Calculations on Ba2SrNa (#47) with PBEsol yield a DOS within ~0.2 eV of EF of 1.137 states/eV per atom, an average vF of 2.905 10⁵ m/s, an arithmetic mean of the Voigt and Reuss shear moduli of 5.24 GPa, an isotropic Young's modulus in the Voigt–Reuss–Hill (VRH) scheme of 13.12 GPa, an intraband plasma frequency ωp (isotropic average) of 2.576 eV and a direction-averaged ρλ of 28.42 10⁻¹⁶ Ω m².